Simulation summary

Formula & Space group & System & Functional & Remark & Isotropic ¹¹⁹Sn hyperfine coupling a [MHz] & Axial ¹¹⁹Sn hyperfine coupling b (A∥ = a + 2b) [MHz] \\
\hline
rutile stannic oxide & P4₂/mnm, no. 136 & F_{O}-Zn_{Sn} pair, charge 0, spin 1/2, about Cs symmetry, nucleus: Sn with 6 O at 1.99 to 2.16 Å, 2.16 Å from the atom with the most spin & HSE & the isotropic part lacks core polarization & 123 & 6.40 \\